Calculated properties

transition-state theory on optB88-vdW//r2SCAN+rVV10 (no better than guessing on published processes) gives the initial uptake of (cyclopentadienyl)tris(dimethylamido)hafnium after the inhibitor pyridine (100 Pa; a layer with a one-molecule gap in each cell wherever it stays) on clean Cu(111) vs. amorphous HfO₂ with 6.7 OH/nm² (precursor supplied at 10 Pa) (remark: r2SCAN+rVV10 missed its lab check on sticking probabilities; first steps on ideal surfaces, not a film's selectivity; one patch of a glass that a learned potential made; this approach missed its lab check on selectivity; uptake on Cu(111) is rough) a log10 of the uptake rate on Cu(111) over that on HfO2 (150 °C) of -0.1, a log10 of the uptake rate on Cu(111) over that on HfO2 (250 °C) of -0.8 and a log10 of the uptake rate on Cu(111) over that on HfO2 (350 °C) of -1.6.